crystal, space group, theory, remark, result, observed
wolframite InTaO4, P2/c, DFT (r2SCAN), -, mean high-frequency relative permittivity 4.495; static refractive index n(0) averaged over directions 2.120, -
ordered AlP0.5As0.5, "Pm, No. 6", DFT (LDA), -, mean high-frequency relative permittivity 8.951; static refractive index n(0) averaged over directions 2.992, -
K2PdBr4, "P4/mmm, No. 123", DFT (PBEsol), doubtful, mean high-frequency relative permittivity 3.194; static refractive index n(0) averaged over directions 1.787, -
CsRbNa2Be2F8, P3, DFT (PBEsol), -, mean high-frequency relative permittivity 1.885; static refractive index n(0) averaged over directions 1.373; linear birefringence (e-ray index minus o-ray index) 0.009, -
Zn4TeSSe2, "Pm, No. 6", DFT (PBEsol), doubtful, mean high-frequency relative permittivity 7.558; static refractive index n(0) averaged over directions 2.749, -
Cs2PdHgI3Cl3, "Fmm2, No. 42", DFT (PBE), -, mean high-frequency relative permittivity 5.036; static refractive index n(0) averaged over directions 2.244, -
CrVO4-type InPO4, Cmcm, DFT (PBEsol), -, mean high-frequency relative permittivity 3.251; static refractive index n(0) averaged over directions 1.803, "refractive index 1.608 (orthorhombic, least principal value)"
ordered Mg0.5Zn0.5S, "P-4m2, No. 115", DFT (PBE), -, mean high-frequency relative permittivity 4.893; static refractive index n(0) averaged over directions 2.212; linear birefringence (e-ray index minus o-ray index) -0.034, -